DFT results

InNi2Zn3 (space group P6/mmm, no. 191) by r2SCAN -> interband part of Im ε(ω) at a photon energy of 3 eV 17, interband part of Im ε(ω) at a photon energy of 5 eV 7.4
ZrRuB4 (space group Pbam) by r2SCAN -> interband part of Im ε(ω) at a photon energy of 0.5 eV 60, interband part of Im ε(ω) at a photon energy of 0.75 eV 39, interband part of Im ε(ω) at a photon energy of 1 eV 35, interband part of Im ε(ω) at a photon energy of 1.25 eV 27, interband part of Im ε(ω) at a photon energy of 1.5 eV 22, interband part of Im ε(ω) at a photon energy of 2 eV 20
BaAgIn2Sn (space group I4mm) by r2SCAN -> interband part of Im ε(ω) at a photon energy of 3 eV 13, interband part of Im ε(ω) at a photon energy of 5 eV 3.8
C2GeTa3 (space group P6_3/mmc, no. 194) by r2SCAN -> interband part of Im ε(ω) at a photon energy of 3 eV 11, interband part of Im ε(ω) at a photon energy of 5 eV 10